Simulation summary

Within LDA, monoclinic Mg2SnGeAs2P2 (C2) (remark: doubtful: it includes the strain energy of another functional's geometry) is found to have an excess enthalpy over a mechanical mixture of I-4 Mg2SnGeP4 and I-4 Mg2SnGeAs4 of 3.226 meV atom⁻¹.